First-principles data

PBEsol run on Cs2Pb2Cl5Br in Cmmm, #65 finished: electron band mass = 0.27 m0
r²SCAN run on YGa2AlO6 in R3, #146 finished: electron band mass = 0.36 m0
LDA run on Al3Se2S in Cm, #8 (remark: doubtful) finished: electron band mass = 0.43 m0
LDA run on K2SbNbO6 in Pmm2, #25 finished: electron band mass = 0.23 m0